Task: estimate the r2SCAN result for Sn4GaMg4 in I4/mmm.
Answer: states at the Fermi level per eV per atom of its element (Ga 4s) 0.10, states at the Fermi level per eV per atom of its element (Ga 4p) 0.34, states at the Fermi level per eV per atom of its element (Sn 5s) 0.069 and states at the Fermi level per eV per atom of its element (Sn 5p) 0.54

Q: What does r2SCAN give for Cu7Y2 in R-3m?
A: The states at the Fermi level per eV per atom of its element (Y 4d) is 1.22 and the states at the Fermi level per eV per atom of its element (Cu 3d) is 0.15.

Task: estimate the r2SCAN result for Ti3AuO in Pm-3m.
Answer: states at the Fermi level per eV per atom of its element (Ti 3d) 0.96, states at the Fermi level per eV per atom of its element (Au 5d) 0.098 and states at the Fermi level per eV per atom of its element (O 2p) 0.074

Task: estimate the r2SCAN result for ordered Ta0.8Nb0.2Rh in P4/mmm.
Answer: states at the Fermi level per eV per atom of its element (Ta 5d) 0.88, states at the Fermi level per eV per atom of its element (Nb 4d) 0.89 and states at the Fermi level per eV per atom of its element (Rh 4d) 0.37